| crystal | symmetry | case | theory | remark | result |
|---|---|---|---|---|---|
| diamond-cubic Ge | Fd3̄m, no. 227 | substitutional Ag atom (AgGe), net spin 2 μB at charge -1 and 1 μB at charge -2 | HISS | the spin is unsure; from an extrapolated curve; such barriers missed their lab check, and real ones can be far lower | classical barrier to electron trapping by the defect in charge state -1, from configuration-coordinate curves 0.22 eV |
| monoclinic HfO₂ | - | H–N defect pair (Hᵢ–Nᵢ), net spin 1 μB at charge +3 and 0 μB at charge +2, in a metastable form at charge +2 | DD-r2SCAN | the pair isn't bound at some charges; the host also self-traps holes; such barriers missed their lab check, and real ones can be far lower | classical hole capture barrier at charge +2 from the configuration coordinate diagram 0.03 eV; hole capture barrier from Marcus theory (initial charge state +2) 0.01 eV |
| alpha-quartz SiO₂ | - | Li interstitial defect (Liᵢ), net spin 0 μB at charge +1 and 1 μB at charge 0 | DFT (r2SCAN) | one charge is never the lowest (negative U); such barriers missed their lab check, and real ones can be far lower | classical hole capture barrier at charge 0 from the configuration coordinate diagram 1.77 eV |
| 4H-SiC | P6₃mc, no. 186 | W interstitial defect (Wᵢ), net spin 1 μB at charge +1 and 0 μB at charge 0 | hybrid DFT (HSE06) | such barriers missed their lab check, and real ones can be far lower | classical barrier to electron trapping by the defect in charge state +1, from configuration-coordinate curves 0.59 eV; electron capture barrier from Marcus theory (initial charge state +1) 0.34 eV; hole capture barrier from Marcus theory (initial charge state 0) 1.42 eV |
| β-Si₃N₄ | - | Mg–vacancy defect pair (MgSi–VN), on the N site with 3 Si neighbours at a mean 1.73 Å, net spin 0 μB at charge +1 and 1 μB at charge 0 | DFT (r2SCAN) | a lower electronic state was found; one charge is never the lowest (negative U); the carrier changes its orbital on the way; from an extrapolated curve; such barriers missed their lab check, and real ones can be far lower | classical barrier to electron trapping by the defect in charge state +1, from configuration-coordinate curves 0.52 eV |
| diamond cubic Si | Fd-3m | interstitial Cu, net spin 0 μB at charge +1 and 1 μB at charge 0 | HISS | depends on the cell's size; such barriers missed their lab check, and real ones can be far lower | classical barrier to electron trapping by the defect in charge state +1, from configuration-coordinate curves 0.34 eV; electron capture barrier from Marcus theory (initial charge state +1) 0.24 eV |
| ZnGaInO₄ | P2/m, no. 10 | Se substitutional on O (SeO), with its cations ordered, on the O site with 1 Ga + 3 In neighbours at a mean 2.15 Å, net spin 0 μB at charge +6 and 1 μB at charge +5, in a metastable form at charge +6 | HISS | it has rearranged away from the named sites; the same atoms are lower as another defect; one charge is never the lowest (negative U); an unsure charge correction; one vibration describes it poorly; the carrier changes its orbital on the way; from an extrapolated curve; such barriers missed their lab check, and real ones can be far lower | classical barrier to electron trapping by the defect in charge state +6, from configuration-coordinate curves 0.01 eV; electron capture barrier from Marcus theory (initial charge state +6) 0.01 eV; hole capture barrier from Marcus theory (initial charge state +5) 0.14 eV |
| wurtzite GaN | P6₃mc, no. 186 | Re substitutional on Ga (ReGa), net spin 2 μB at charge +2 and 1 μB at charge +1 | DD-r2SCAN | from an extrapolated curve; such barriers missed their lab check, and real ones can be far lower | classical barrier to electron trapping by the defect in charge state +2, from configuration-coordinate curves 0.36 eV |
| β-Ga2O3 | C2/m | vacancy of O, on the O site with 3 Ga neighbours at a mean 1.87 Å, net spin 1 μB at charge +1 and 0 μB at charge 0, in a metastable form at charge +1 | hybrid DFT (HSE06) | one charge is never the lowest (negative U); the host also self-traps holes; such barriers missed their lab check, and real ones can be far lower | classical hole capture barrier at charge 0 from the configuration coordinate diagram 0.16 eV; hole capture barrier from Marcus theory (initial charge state 0) 0.09 eV |
| zinc-blende SiGe | - | Y substitutional on Si (YSi), an ordered alloy, net spin 1 μB at charge 0 and 0 μB at charge -1 | HISS | from an extrapolated curve; such barriers missed their lab check, and real ones can be far lower | classical hole capture barrier at charge -1 from the configuration coordinate diagram 0.24 eV |
| sapphire (Al₂O₃) | - | Au interstitial defect (Auᵢ), net spin 0 μB at charge +1 and 1 μB at charge 0, in a metastable form at charge 0 | DD-r2SCAN | one charge is never the lowest (negative U); it has rearranged away from the named sites; from an extrapolated curve; such barriers missed their lab check, and real ones can be far lower | classical barrier to electron trapping by the defect in charge state +1, from configuration-coordinate curves 0.01 eV; electron capture barrier from Marcus theory (initial charge state +1) 0.00 eV |
| bixbyite In2O3 | Ia-3 | Sc on In's site, on the In site with 6 O neighbours at a mean 2.19 Å, net spin 1 μB at charge +1 and 0 μB at charge 0 | DD-r2SCAN | the host also self-traps holes; from an extrapolated curve; such barriers missed their lab check, and real ones can be far lower | classical hole capture barrier at charge 0 from the configuration coordinate diagram 0.02 eV; hole capture barrier from Marcus theory (initial charge state 0) 0.04 eV |
| m-ZrO₂ | - | Ru substitutional on Zr (RuZr), net spin 2 μB at charge 0 and 1 μB at charge -1 | hybrid DFT (HSE06) | such barriers missed their lab check, and real ones can be far lower | classical barrier to electron trapping by the defect in charge state 0, from configuration-coordinate curves 0.84 eV; electron capture barrier from Marcus theory (initial charge state 0) 0.82 eV |